Crystal & System & Theory & Result \\
\hline
gas-phase silyl group transfer between Zn(C2H5)2 and SiHCl3 producing Zn(SiCl3)(C2H5) and C2H6 & - & ωB97M-V//ωB97X-D3(BJ) & quantum tunnelling correction factor at 100 °C from the Eckart model for the highest transition state 5.7; quantum tunnelling correction factor at 200 °C from the Eckart model for the highest transition state 2.6; quantum tunnelling correction factor at 300 °C from the Eckart model for the highest transition state 1.8; quantum tunnelling correction factor at 400 °C from the Eckart model for the highest transition state 1.5 \\
gas-phase abstraction Ru(C2H5)Cp(CO)2 + H → Ru(C2H4)Cp(CO)2 + H2 & - & ωB97M-V//ωB97X-D3(BJ) & quantum tunnelling correction factor at 100 °C from the Eckart model for the highest transition state 3.8; quantum tunnelling correction factor at 200 °C from the Eckart model for the highest transition state 2.3; quantum tunnelling correction factor at 300 °C from the Eckart model for the highest transition state 1.8; quantum tunnelling correction factor at 400 °C from the Eckart model for the highest transition state 1.5 \\
the gas-phase oxidative addition CuCl + H2O → CuH(OH)Cl & - & ωB97M-V//ωB97X-D3(BJ) & triplet-path quantum tunneling correction factor (Eckart method, highest TS, T = 100 °C) 2.8; triplet-path quantum tunneling correction factor (Eckart method, highest TS, T = 200 °C) 1.9; triplet-path quantum tunneling correction factor (Eckart method, highest TS, T = 300 °C) 1.5; triplet-path quantum tunneling correction factor (Eckart method, highest TS, T = 400 °C) 1.3 \\
gas-phase ligand exchange MoH2Cp2 + Al(CH3)2Cl → MoHCp2Cl + AlH(CH3)2 & - & ωB97M-V//ωB97X-D3(BJ) & quantum tunnelling correction factor at 100 °C from the Eckart model for the highest transition state 1; quantum tunnelling correction factor at 200 °C from the Eckart model for the highest transition state 1; quantum tunnelling correction factor at 300 °C from the Eckart model for the highest transition state 1; quantum tunnelling correction factor at 400 °C from the Eckart model for the highest transition state 1 \\
oxidative addition reaction Pt(CH3)2(CO) + Si2H6 → Pt(SiH3)2(CH3)2(CO) in the gas phase & - & ωB97M-V//ωB97X-D3(BJ) & quantum tunnelling correction factor at 100 °C from the Eckart model for the highest transition state 1; quantum tunnelling correction factor at 200 °C from the Eckart model for the highest transition state 1; quantum tunnelling correction factor at 300 °C from the Eckart model for the highest transition state 1; quantum tunnelling correction factor at 400 °C from the Eckart model for the highest transition state 1 \\
the gas-phase silylation TiI4 + Si2Cl6 → Ti(SiCl3)I3 + SiCl3I & - & ωB97M-V//ωB97X-D3(BJ) & quantum tunnelling correction factor at 100 °C from the Eckart model for the highest transition state 1; quantum tunnelling correction factor at 200 °C from the Eckart model for the highest transition state 1; quantum tunnelling correction factor at 300 °C from the Eckart model for the highest transition state 1; quantum tunnelling correction factor at 400 °C from the Eckart model for the highest transition state 1 \\
gas-phase abstraction Rh(EtCp)(chd) + H → Rh(cyclo[C(CHCH3)CHCHCHCH])(chd) + H2 & chd: 1,3-cyclohexadiene & ωB97M-V//ωB97X-D3(BJ) & quantum tunnelling correction factor at 100 °C from the Eckart model for the highest transition state 3.2; quantum tunnelling correction factor at 200 °C from the Eckart model for the highest transition state 2.1; quantum tunnelling correction factor at 300 °C from the Eckart model for the highest transition state 1.6; quantum tunnelling correction factor at 400 °C from the Eckart model for the highest transition state 1.4 \\
the gas-phase ligand exchange Ir(acac)(CO)2 + AlCl3 → IrCl(CO)2 + Al(acac)Cl2 & acac: acetylacetonate & ωB97M-V//ωB97X-D3(BJ) & quantum tunnelling correction factor at 100 °C from the Eckart model for the highest transition state 1; quantum tunnelling correction factor at 200 °C from the Eckart model for the highest transition state 1; quantum tunnelling correction factor at 300 °C from the Eckart model for the highest transition state 1; quantum tunnelling correction factor at 400 °C from the Eckart model for the highest transition state 1 \\
gas-phase protolysis Ru(EtCp)(dmpd) + N2H4 → Ru(NH2NH)(dmpd) + EtCpH & EtCpH: 1-ethylcyclopentadiene, dmpd: 2,4-dimethylpentadienyl & ωB97M-V//ωB97X-D3(BJ) & quantum tunnelling correction factor at 100 °C from the Eckart model for the highest transition state 1; quantum tunnelling correction factor at 200 °C from the Eckart model for the highest transition state 1; quantum tunnelling correction factor at 300 °C from the Eckart model for the highest transition state 1; quantum tunnelling correction factor at 400 °C from the Eckart model for the highest transition state 1 \\
gas-phase insertion reaction of SiH2 with RhCl(PF3)2 giving Rh(SiH2Cl)(PF3)2 & - & ωB97M-V//ωB97X-D3(BJ) & quantum tunnelling correction factor at 100 °C from the Eckart model for the highest transition state 1; quantum tunnelling correction factor at 200 °C from the Eckart model for the highest transition state 1; quantum tunnelling correction factor at 300 °C from the Eckart model for the highest transition state 1; quantum tunnelling correction factor at 400 °C from the Eckart model for the highest transition state 1 \\
the gas-phase abstraction Pt(MeCp)(CH3)3 + CH3 → Pt(MeCp)(CH2)(CH3)2 + CH4 & - & ωB97M-V//ωB97X-D3(BJ) & quantum tunnelling correction factor at 100 °C from the Eckart model for the highest transition state 12; quantum tunnelling correction factor at 200 °C from the Eckart model for the highest transition state 4.2; quantum tunnelling correction factor at 300 °C from the Eckart model for the highest transition state 2.6; quantum tunnelling correction factor at 400 °C from the Eckart model for the highest transition state 2 \\
gas-phase reaction Si(CH3)3(OCH3) + Si(OH)(OSiH3)3 → Si(OH)(CH3)3 + Si(OCH3)(OSiH3)3 & second reactant: a molecular model of a lone silanol; surface modeled: silica & ωB97M-V//ωB97X-D3(BJ) & quantum tunnelling correction factor at 100 °C from the Eckart model for the highest transition state 1; quantum tunnelling correction factor at 200 °C from the Eckart model for the highest transition state 1; quantum tunnelling correction factor at 300 °C from the Eckart model for the highest transition state 1; quantum tunnelling correction factor at 400 °C from the Eckart model for the highest transition state 1 \\